DFT results

## copper germanium telluride (Cu₂GeTe₃) (Cc, #9), neutral hydrogen interstitial defect, 36-atom cell
HSE06 results
density of states within about 0.4 eV of the Fermi level: 0.192 states/eV per atom

## lanthanum cuprate (La₂CuO₄) (Cmce, #64), cadmium substitutional on lanthanum, 1 in 8
HISS results
density of states within about 0.4 eV of the Fermi level: 0.108 states/eV per atom

## Ti₃HfCN₃ (Pm3̄m, #221), neutral nitrogen-on-carbon antisite, 32-atom cell
HISS results
density of states within about 0.4 eV of the Fermi level: 0.309 states/eV per atom

## Zr₂TiMoC₄ (zirconium titanium molybdenum carbide) (P1̄, #2)
vdW-DF3-opt2 results
density of states within about 0.4 eV of the Fermi level: 0.345 states/eV per atom

## Ba₂PdAu₃Ga₄ intermetallic (P4̄m2, #115), neutral barium vacancy, 30-atom cell
PBEsol results
density of states within about 0.4 eV of the Fermi level: 0.511 states/eV per atom

## Y₅Ge₃C (P6₃/mcm, #193), tin substitutional on germanium, 16.7% Sn
PBEsol results
density of states within about 0.4 eV of the Fermi level: 0.555 states/eV per atom

## NbW₃Mo₆ intermetallic (P2₁/m, #11)
PBEsol results
density of states within about 0.4 eV of the Fermi level: 0.532 states/eV per atom

## V₆IrNi intermetallic (Pm3̄, #200), copper substitutional on iridium, 1 in 4
HSE06 results
density of states within about 0.4 eV of the Fermi level: 0.759 states/eV per atom